compound, system, functional, remark, initial-state O 1s binding energy relative to the average for oxygen in the defect-free film [eV], initial-state O 1s core-level shift (CLS) from the same atom's binding energy in the pristine structure [eV]
amorphous InGaZnO₄ generated with a cooling rate of 270 K/ps, "O atom (bonded to 1 Ga and 2 Zn; to 1 In, 1 Ga and 2 Zn without the defect; 2.52 Å from the defect) at an O vacancy (charge +2; the missing O was bonded to 1 Ga and 2 Zn; nearest metals Zn at 2.2 Å, Zn at 2.4 Å, Ga at 2.5 Å, Ga at 2.7 Å and Ga at 2.7 Å)", r2SCAN, "not checked against measurements; a learned potential made the glass; includes a lasting rearrangement of the glass; without the cell's charged background, about 0.2 eV higher per unit of positive charge; with the core hole its sign may differ", 0.22, 0.11